First-principles data

Li2La2PdPt3O8 (Pmm2); r²SCAN; shear modulus μ 57 GPa; E 153 GPa